When NiAg (#123) is calculated with GGA-PBE (remark: doubtful), the near-Fermi-level density of states (DOS, window half-width ≈ 0.2 eV) is 1.278 states/eV per atom and the spin polarization near E$_F$ is -59.84 %.

When YAg$_2$P$_2$ (#139) is calculated with r²SCAN, the volume is 19 Å³/atom.

When TiWO$_5$ (#31) is calculated with rSCAN, the calculated direct gap E$_g$,dir is 1.834 eV.

We ran PBE+U on CsVO$_2$F$_2$ (#62) and found that its heat of formation is -2.7 eV/atom.